Calculated properties

crystal & symmetry & system & method & result \\
\hline
HfFe2Sn & Fm-3m & - & PET-OMat-S (machine-learned potential) & maximum zone-centre vibrational frequency of the computational cell 253.9 cm⁻¹ \\
S1 Se1 Zr1 & P2$_{1}$/m, No. 11 & +1.5% biaxial strain in the (100) plane, other dimensions held & r2SCAN+D3(BJ) & frequency of the lowest Γ-point optical mode (negative values denote imaginary frequencies) 64.56 cm⁻¹ \\
CdSiP2 & I-42d & +1.5% uniaxial strain along [100], other dimensions held & HSE06 & avg. NN distance r$_{NN}$ 2.344 Å; shortest Si–X distance (X in the first shell) 2.263 Å; longest Si–X distance (X = first-shell neighbor) 2.267 Å \\
O1 Sr1 Te1 Zn1 & P6$_{3}$mc, No. 186 & - & PET-OMAD-S (machine-learned potential) & modulus of rigidity (Hill average) 24.08 GPa; E$_{Hill}$ 62.33 GPa; C$_{11}$ 97.24 GPa; C$_{12}$ 43.23 GPa; C$_{13}$ 30.66 GPa; C$_{33}$ 64.76 GPa \\
Co4 Ni1 & Immm, No. 71 & - & GAM & electronic density of states near the Fermi level (within about 0.2 eV) 1.203 states/eV per atom; spin polarization near E$_{F}$ -76.96 %; largest local spin magnetic moment μ$_{spin}$ 1.875 μ_B \\
Mo1 N4 Zr3 & Pmm2, No. 25 & - & vdW-DF-C09 & formation energy per atom -1.8 eV/atom \\
Al1 Pd1 Pt2 Ti3 Zn2 & Amm2, No. 38 & - & LDA & theoretical VBM–CBM gap 0.0 eV \\
Ba2NiSi3 & Pmm2 & - & LDA & electronic density of states near the Fermi level (within about 0.2 eV) 0.640 states/eV per atom \\
Y5ScN4 & C2/m & - & PET-OMat-S (machine-learned potential) & bulk elastic modulus 92 GPa \\
Ga3 In1 P3 Sb1 & Pm, No. 6 & +4.5% shear strain between [010] and [100] & MACE-MPA-0 (machine-learned potential) & frequency of the lowest Γ-point optical mode (negative values denote imaginary frequencies) 49.90 cm⁻¹ \\
Cl2 V1 & C2/m, No. 12 & - & rVV10 & magnetization M 0.0 Bohr magnetons per atom \\
Ga1 Ru1 Y1 & P-6m2, No. 187 & - & PBEsol & direction-averaged ρλ 10.28 10⁻¹⁶ Ω m²; ρλ figure of merit for basal-plane transport 8.264 10⁻¹⁶ Ω m²; product of resistivity and electron mean free path along the c direction 20.10 10⁻¹⁶ Ω m²; VRH Poisson's ratio 0.363; longitudinal wave speed c$_{L}$ in a polycrystal 4.598 km/s; polycrystalline shear wave velocity 2.134 km/s \\
Hf1 Mo3 S6 Te2 & P3m1, No. 156 & - & r2SCAN+D3(BJ) & frequency of the lowest Γ-point optical mode (negative values denote imaginary frequencies) 15.29 cm⁻¹ \\
Cl6 Sr1 Ti1 & R-3m, No. 166 & - & PBEsol & average electron effective mass 3.02 m₀ \\
Al2 Nb2 Ru5 Ti1 & P4/mmm, No. 123 & - & r2SCAN+SOC & average volume per atom 15 Å³/atom \\
LiZrIrGe & F-43m & - & DD-PBE0 & theoretical VBM–CBM gap 1.9 eV \\